Computed values

formula  case  functional  remark  NQCC C_Q for Ga-71 [MHz]
a-InGaZnO₄ model prepared by cooling at 3 K/ps  Ga atom (bonded to 4 O; to 5 O without the defect; 2.05 Å from the defect) at an O vacancy holding one H (charge -1; as H on metal; the missing O was bonded to 2 Ga and 1 Zn; nearest metals Zn at 1.4 Å, Ga at 1.4 Å, Ga at 2.0 Å, Zn at 3.4 Å and Zn at 3.7 Å)  LAK on r2SCAN geometries  such values missed their lab check; a learned potential made the glass; it may ionize in a larger cell; metals trap two of the electrons, and in HSE06 such forms are almost never as stable as charge +1  -26.7